Simulation summary

formula; space group; case; functional; remark; result
monoclinic HfO2; P21/c; C on O's site next to F on O's site, charge -1, on the O site with 4 Hf at 2.14 to 2.25 Å and the O site with 3 Hf at 2.04 to 2.14 Å, atom: F with 3 Hf at 2.08 to 2.34 Å, 3 O at 2.54 to 2.68 Å and 1 C at 2.60 Å, part of the defect; r2SCAN ΔSCF; such values missed their lab check, which had only other elements; "core-level F 1s binding-energy shift (relative to F on O's site at charge +1) -0.96 eV; initial-state part of the F 1s shift (relative to F on O's site at charge +1) -0.85 eV; final-state (screening) part of the F 1s shift (relative to F on O's site at charge +1) -0.11 eV"
gaseous Fe(acac)2; -; acac: acetylacetonato; PBE0-D3(BJ); -; "Fe-O distance (centre to ligand) 1.953 Å; intrinsic atomic orbital charge on the central Fe 1.40 e; Bader charge on the central Fe 1.51 e"
beryllium- and tin-codoped wurtzite GaN, with 12.5% and 12.5% of cation sites occupied, respectively; -; zero pressure, one Ga36Be6Sn6N48 SQS, single-domain state; HSE06; the same calculation in r2SCAN+rVV10 missed its lab check; "piezoelectric constant d33 3.2 pm/V; piezoelectric constant d31 -1.5 pm/V; piezoelectric constant d15 -2.8 pm/V; piezoelectric constant d33,f of a clamped film (along c) 2.36 pm/V"
HF2⁻-induced splitting of Sn(OH)3-OSn(OH)3 (SnO2 model cluster) at its Sn–O bond under aqueous conditions; -; no further explicit waters, etchant at 1 mol/L, a path on which the metal first binds the new group; r2SCAN-D4/SMD//B3LYP-D4; "this method missed its lab check; the change with temperature is unreliable; the metal has fewer neighbors than in many solids, so may react far more easily than its film; the metal may hold too few waters; with so few waters the separated reactants lie too high, so the etchant seems too reactive; ωB97M-V's barriers on metals are below measured ones; forms with a further bridge, which can be much lower, were left out"; log10 of the Eyring rate per bond in s⁻¹ (80 °C, 1 mol/L of etchant) -2.8